Compound & Space group & System & Theory & Remark & Net magnetic moment [μB/atom] & experiment \\
\hline
FeRbCl3 & Pm-3m & -0.75% uniaxial strain along [001] & LDA+U & - & 0.00 & - \\
CrCu4Te3Se & Cm & - & PBEsol & - & 0.22 & - \\
VBaP2 & P4/nmm & - & PBEsol & - & 0.10 & - \\
2H-cesium nickel fluoride & - & spins ferromagnetic & PBEsol & - & 0.40 & CsNiF3 (phase not stated): saturation moment per atom = 0.12 μB (4.2 K, not the form ordering near 2.7 K) \\
NbMn2CuO6 & R3 & - & PBEsol & - & 0.20 & - \\
InPdCoHf & F-43m & - & LDA & doubtful & 0.14 & - \\
ZrFeMnGe2 & I-4m2 & +3% biaxial strain in the (110) plane, other dimensions held & r2SCAN & - & 1.08 & - \\
VW2HfO8 & C222 & on the lattice of HfTi2VO8 & PBEsol & - & 0.14 & - \\
Rb4RuO4 & C2/m & - & PBEsol+SOC & - & 0.22 & - \\
Hf4Ru3Co & Pmmm & - & r2SCAN & - & 0.15 & - \\
MnNi5 & Imm2 & - & r2SCAN & not the ground state & 0.40 & - \\
V3Te4 & C2/m & +4.5% shear strain between [100] and [010] & BEEF-vdW & - & 0.30 & - \\
MnCd3Te4 & R3m & spins ferromagnetic & SCAN & - & 0.62 & - \\
Mn6ZnSnN2 & P4/mmm & - & r2SCAN & - & 2.05 & - \\
ReF6 & R-3 & - & PBEsol+SOC & - & 0.13 & - \\
Ni4Pd4Fe & I4/mmm & - & BEEF-vdW & - & 0.78 & - \\